Calculated properties

| formula | case | functional | remark | quadrupole coupling C_Q of ¹⁷O [MHz] |
|---|---|---|---|---|
| amorphous InGaZnO4 of low density (4.75 g/cm³) | O atom (bonded to 1 In and 2 Ga at 1.87 to 2.05 Å), defect-free, quenched sample 6 | HSE06 on r²SCAN geometries | such values missed their lab check; a learned potential made the glass | 6.97 |